Computed values

Hf6C3N2O (P-1), neutral N-on-C antisite (site 1 of 2), 36-atom cell
functional: r²SCAN
electronic DOS in a window of about ±0.4 eV centered on the Fermi energy: 0.228 states/eV per atom